Calculated properties

| Compound | Space group | Method | Result |
|---|---|---|---|
| Ge3Mg5Sr | Cmcm, no. 63 | r²SCAN | formation enthalpy -0.38 eV atom⁻¹ |
| C2H12ClNNa2O8P2 | P21/m, no. 11 | r²SCAN+rVV10 | B0 30 GPa |
| CaLa6Mg5 | Cmmm, no. 65 | r²SCAN | La 5d orbital occupancy per atom 2.7; barycentre of the filled part of the La 5d band referenced to the Fermi energy -0.99 eV; La 4f orbital occupancy per atom 0.1; barycentre of the filled part of the La 4f band referenced to the Fermi energy -0.57 eV |
| CrGaO6Te | P42nm, no. 102 | r²SCAN+U | first-order pressure coefficient of the electronic gap 27.5 meV/GPa; computed V(dE_g/dV) -5.94 eV; computed change in the smallest direct energy gap per unit volumetric strain -6.15 eV; logarithmic derivative of the magnetic moment with respect to volume 0.14; bulk modulus 216 GPa |